DFT-PBE gives As(Si) (next to 3 Li and 4 Si) in Li2ZnSi3 (Cm) (on 1 of 12 sublattice sites) an a of 7.108 angstrom, a unit cell dimension b of 4.102 angstrom, a unit cell dimension c of 6.558 angstrom, a mean dopant-site bond length (CN = 7) of 2.697 angstrom and a ΔV_atom/V_atom of 1.760 %.
DFT-PBE gives S substituting for As in Ga4AsBi3 (Amm2) (1 in 4) an a of 4.463 angstrom, a unit cell dimension b of 8.901 angstrom, a unit cell dimension c of 12.55 angstrom, a mean dopant-site bond length (CN = 4) of 2.625 angstrom and a ΔV_atom/V_atom of 0.554 %.
DFT-PBE gives TaNbTiSi6 (P2) an a of 4.775 angstrom, a unit cell dimension b of 6.597 angstrom and a unit cell dimension c of 4.789 angstrom.
DFT-r2SCAN predicts that 8H-silicon carbide has an a of 3.079 angstrom and a unit cell dimension c of 20.14 angstrom. Measurements on it find a = 3.079, c = 20.147 Å (8H1 (ccch stacking)).
DFT-PBE predicts that NaSrIn3P4 (P-43m) has an a of 6.345 angstrom.
rev-vdW-DF2 gives B(C) in 3R graphite (carbon) (doped at 1 in 32, biaxially strained by -0.75% in the (0001) plane) an a of 2.447 angstrom, a unit cell dimension c of 9.873 angstrom, a mean dopant-site bond length (CN = 3) of 1.471 angstrom and a ΔV_atom/V_atom of -0.304 %.
DFT-PBE gives Au(Ru) in Heusler Ru2FeSi (on 1 of 16 sublattice sites) an a of 5.931 angstrom, a mean dopant-site bond length (CN = 8) of 2.650 angstrom and a ΔV_atom/V_atom of 1.415 %.
DFT-PBEsol gives Zn(Mn) in half-Heusler AuMnSn (Zn doping level: 12.5%) an a of 6.266 angstrom, a mean dopant-site bond length (CN = 4) of 2.705 angstrom and a ΔV_atom/V_atom of 0.186 %.
DFT-PBE predicts that zinc-blende indium(III) antimonide (F-43m) has an a of 6.628 angstrom, a density ρ of 5.396 g/cm^3, an average distance from each atom to its closest neighbor of 2.870 angstrom and a shortest interatomic distance of 2.870 angstrom. In experiments on InSb (F-43m), a = 6.474 Å and the density is 5.78 g/cm³ (300 K).
DFT-PBEsol gives P substituting for Si in diamond cubic Si (Fd-3m) (1 in 32) an a of 5.425 angstrom, a mean dopant-site bond length (CN = 4) of 2.334 angstrom and a ΔV_atom/V_atom of -0.862 %.
DFT-PBEsol gives zinc-blende AlP (F-43m) an a of 5.471 angstrom, a density ρ of 2.350 g/cm^3, an average distance from each atom to its closest neighbor of 2.369 angstrom and an average nearest-neighbor distance around Al (CN = 4) of 2.369 angstrom. When AlP (F-43m) is measured, a = 5.451 Å (sphalerite, 298 K) and the density is 2.4 g/cm³ (cubic, 300 K).
DFT-r2SCAN predicts that rutile-type osmium dioxide has an a of 4.484 angstrom and a unit cell dimension c of 3.208 angstrom. Measurements on OsO2 (P42/mnm) find a = 4.519, c = 3.196 Å (rutile type).
DFT-PBE gives Nb substituting for Ti (site 1 of 2) in HfZrTi2O8 (Pmm2) (1 in 4) an a of 3.933 angstrom, a unit cell dimension b of 3.957 angstrom, a unit cell dimension c of 10.23 angstrom, a mean dopant-site bond length (CN = 6) of 2.015 angstrom and a ΔV_atom/V_atom of 1.612 %.
r2SCAN+D3(BJ) gives H4MgCdO4 (C2/m) an a of 10.78 angstrom, a unit cell dimension b of 3.288 angstrom, a unit cell dimension c of 5.819 angstrom, a density ρ of 3.889 g/cm^3, an average distance from each atom to its closest neighbor of 1.208 angstrom and a conventional unit cell angle β of 122.1 degrees.
r2SCAN+D3(BJ) gives Sn4Se5S3 (Cm) an a of 13.02 angstrom, a unit cell dimension b of 7.527 angstrom, a unit cell dimension c of 6.148 angstrom, a density ρ of 5.322 g/cm^3, an average distance from each atom to its closest neighbor of 2.635 angstrom and a conventional unit cell angle β of 90.35 degrees.
DFT-PBEsol predicts that O(N) in w-aluminum nitride (O doping level: 6.25%) has an a of 3.119 angstrom, a unit cell dimension c of 5.017 angstrom, a mean dopant-site bond length (CN = 4) of 1.956 angstrom and a ΔV_atom/V_atom of 1.004 %.